DFT results

Calculations on a vanadium substitutional on Hf (site 1 of 2) in Hf3O8Zr [Pmm2, no. 25] (1 in every 6 substituted) with SCAN yield a largest atomic spin magnetic moment of 0.960 μB. With PBE+D3(BJ), we obtain for neutral antisite P on the Al sublattice (next to 4 P) in Al5AsGaP5 [Pmm2, no. 25] (24-atom simulation cell) a largest atomic spin magnetic moment of 0.000 μB. With HSE06, we obtain for potassium hexaiodorhenate (K2ReI6) [Fm-3m, no. 225] a largest atomic spin magnetic moment of 2.716 μB. With r2SCAN, we obtain for a Ti substitutional on Bi in BiLi2NbO6 [R3, no. 146] (1 in every 4 substituted) a largest atomic spin magnetic moment of 0.086 μB. With r2SCAN, we obtain for a nanosheet of vanadium(III) chloride (VCl3) [R-3, no. 148] (1-layer-thick film) a largest atomic spin magnetic moment of 1.862 μB. With PBEsol, we obtain for a neutral In vacancy defect (site 1 of 3) in AlInN2 [Cm, no. 8] (36-atom simulation cell) (remark: doubtful) a largest atomic spin magnetic moment of 0.427 μB. With PBE, we obtain for N substituting for O (next to 2 Zr) in Pb2ZrTiO6 [Pmm2] (16.7% N) (remark: doubtful) a largest atomic spin magnetic moment of 0.244 μB. Calculations on a C substitutional on N (next to 3 Al and 3 Sc) in AlN3ScY [P3m1, no. 156] (1 in every 12 substituted) with PBE (remark: doubtful) yield a largest atomic spin magnetic moment of 0.372 μB. With PBEsol, we obtain for a Ga substitutional on Al in A15 AlV3 (25% Ga doping) a largest atomic spin magnetic moment of 0.121 μB. Calculations on a P substitutional on S (next to 2 Mg and 2 Zn) in MgS4Zn3 [Pmm2, no. 25] (6.25% P doping, +3% biaxial strain in the (001) plane) with RPBE yield a largest atomic spin magnetic moment of 0.616 μB. Calculations on a neutral Ge vacancy defect in CGeMgS [Pmm2, no. 25] (32-atom simulation cell) with r2SCAN (remark: doubtful) yield a largest atomic spin magnetic moment of 0.725 μB. Calculations on As2Cd2Eu(0001) [P-3m1, no. 164] (slab thickness = 21.8 Å) with PBE yield a largest atomic spin magnetic moment of 6.601 μB.